First-principles data

| Compound | Space group | Case | Theory | Remark | Result |
|---|---|---|---|---|---|
| Mg7Li | P-6m2 | Pb substituting for Mg (site 2 of 3), 1 in 21 | SevenNet-0 (machine-learned potential) | - | substitution energy E_sub -0.25 eV |
| Mg₂AsI | #160 | (11-20) face, 11.2 Å thick layer | GGA-PBE | - | mean nearest-neighbor separation 2.610 angstrom; film thickness measured between the outermost atomic centers 9.479 angstrom; shortest interatomic distance 2.472 angstrom |
| orthorhombic platinum silicide | - | Zn-for-Pt substitution (Zn_Pt), with 12.5% zinc | DFT-LDA | - | density of electronic states g(E) within roughly 0.4 eV on either side of the Fermi level 0.289 states/eV per atom |
| MgTaNbO6 | P-421m | (100) surface, 4.7 Å film | HSE06@PBE | - | IP 9.24 eV |
| sinoite (disilicon dinitride oxide) | - | (010) face, 5.5 Å thick layer | PBE0@PBE | - | calculated band gap 4.82 eV |
| hcp technetium | - | (10-10) face, 7.1 Å thick layer | r2SCAN meta-GGA | doubtful: it includes the strain energy of another functional's geometry | specific surface energy 2.71 J/m² |
| Al₅N₂PAs₂ | #160 | neutral vacancy on the Al sublattice (V_Al) (site 4 of 5), 30 atoms per supercell | GGA-PBE | doubtful: the result may have an error that comes from the set-up or the analysis | average outward breathing displacement of the defect's nearest neighbours 0.228 angstrom |
| Sc₃InN₄ | #221 | neutral vacancy on the N sublattice (V_N) (next to 6 Sc), 32 atoms per supercell | AM05 | - | calculated occupied-unoccupied gap 0.000 eV |